Computed values

1. Sc3Ni2Sn4 (space group #12): r2SCAN meta-GGA imaginary dielectric function ε2 (interband only) at 3 eV 16, imaginary dielectric function ε2 (interband only) at 5 eV 9.8
2. Cu3Al (space group #166): r2SCAN meta-GGA bare conduction-electron plasma energy Ep 7.97 eV, lowest principal unscreened plasma frequency 7.91 eV, lowest plasmon excitation energy 15.00 eV, negative of the ratio of the real to the imaginary part of the permittivity at 633 nm 1.9, αs (opaque sample) 26 %, luminous transmittance T_lum for a 10 nm thin film 48 %
3. Ac3Re2O10 (space group C2/m): r2SCAN meta-GGA effective electron mass at 12° to the a* axis 2.3 m0, electron effective mass along [010] 2.5 m0, effective mass mn* for electrons 12° away from the c axis 8.1 m0
4. stannite-type CZGeS: GW (G0W0@r2SCAN) quasiparticle renormalization factor Z at the VBM 0.70, quasiparticle weight at the conduction band minimum 0.77
5. Y2Rh4PtB4 (space group #69): r2SCAN meta-GGA volume 13.7 Å³ per atom
6. NaAgCoBr4 (space group #82): r2SCAN+U+rVV10 spin splitting between the valence band edges 0.06 eV, opposite-spin conduction band edge above the CBM 0.64 eV
7. Sc4AuAsTe2 (space group P2/m): r2SCAN meta-GGA volume 23.4 Å³ per atom
8. In3Ga3Sn8 (space group Immm): r2SCAN meta-GGA enthalpy of formation 0.14 eV atom⁻¹
9. K2Ce2SnSe6 (space group #12): r2SCAN+rVV10 electron density-of-states effective mass 28 m0, conduction band effective density of states Nc at 300 K 3.7e+21 per cm³, energy separation between the two lowest conduction bands 0.00 eV, mh 5.5 m0, m*_DOS,h 8.2 m0, effective density of states for holes at T = 300 K 5.9e+20 per cm³
10. Y3Al (space group #194): r2SCAN meta-GGA local magnetic moment on Y 0.28 μ_B, local magnetic moment on Al -0.07 μ_B
11. CaLaFeMoO6 (space group #7): r2SCAN+U avg. Bader vol. (Ca) 11.7 Å3, avg. Bader vol. (La) 17.3 Å3, avg. Bader vol. (Fe) 7.5 Å3, avg. Bader vol. (Mo) 10.2 Å3, avg. Bader vol. (O) 12.5 Å3
12. CeNi2F8 (space group #12): HSE06 hybrid DFT computed E_gap 2.02 eV
13. Ni14AlSi (space group P4/mmm): r2SCAN meta-GGA net magnetization 0.49 μ_B/atom
14. RbGdNiO3 (space group Cmcm): HSE06 hybrid DFT magnitude of the largest Gd magnetic moment within atomic spheres 6.87 μ_B, magnitude of the largest Ni magnetic moment within atomic spheres 1.59 μ_B
15. Y2HfCo9 (space group R-3m): r2SCAN meta-GGA electric field gradient Vzz at Y -1.50 ×10²¹ V/m², asymmetry parameter of the electric field gradient at Y 0.00, electric field gradient Vzz at Hf 20.8 ×10²¹ V/m², asymmetry parameter of the electric field gradient at Hf 0.00, absolute value of eQV_zz/h at the hafnium nucleus 1693 MHz, frequency of the uppermost Hf NQR line 363 MHz
16. CaAcZnGa (space group F-43m): r2SCAN meta-GGA avg. Bader vol. (Ca) 15.6 Å3, avg. Bader vol. (Ac) 29.2 Å3, avg. Bader vol. (Zn) 30.1 Å3, avg. Bader vol. (Ga) 35.5 Å3
17. Mg2FeRh3 (space group #123): r2SCAN meta-GGA shear modulus G 80.4 GPa, Young's modulus 205 GPa, Poisson ratio 0.27, volumetric mass density 8.02 g cm⁻³, K 149 GPa, universal anisotropy index (5G_V/GR + KV/KR − 6) 0.19
18. Sr2Pd3InSn4 (space group P-4m2): r2SCAN meta-GGA 4d-projected electron count per Pd site in the occupied bands 9.4, occupied Pd 4d band centre relative to EF -3.15 eV, 5s-projected electron count per In site in the occupied bands 1.1, occupied In 5s band centre relative to EF -6.25 eV, 5p-projected electron count per In site in the occupied bands 2.2, occupied In 5p band centre relative to EF -3.59 eV
19. Zn2TaN3 (space group #36): r2SCAN meta-GGA shear modulus G 60.4 GPa, Young's modulus 161 GPa, Poisson ratio 0.33, volumetric mass density 7.78 g cm⁻³, K 156 GPa, universal anisotropy index (5G_V/GR + KV/KR − 6) 0.03
20. FeTa3S6 (space group #182): r2SCAN meta-GGA PDOS(EF) of iron 3d orbitals per eV per atom of Fe 0.73, PDOS(EF) of tantalum 5d orbitals per eV per atom of Ta 0.60, PDOS(EF) of sulfur 3p orbitals per eV per atom of S 0.087
21. MgNiP4O12 (space group #15): r2SCAN+U absolute value of eQV_zz/h at the nickel nucleus 10.0 MHz, frequency of the uppermost Ni NQR line 5.02 MHz
22. Cu3Zn(P2O7)2 (space group #14): r2SCAN meta-GGA enthalpy of formation -1.85 eV atom⁻¹
23. VWP4 (space group Cm): r2SCAN meta-GGA PDOS(EF) of vanadium 3d orbitals per eV per atom of V 0.89, PDOS(EF) of tungsten 5d orbitals per eV per atom of W 0.52, PDOS(EF) of phosphorus 3p orbitals per eV per atom of P 0.079
24. Y2Zn5In (space group #63): r2SCAN meta-GGA real permittivity ε′ at 633 nm -6.0, ε″(633 nm) 16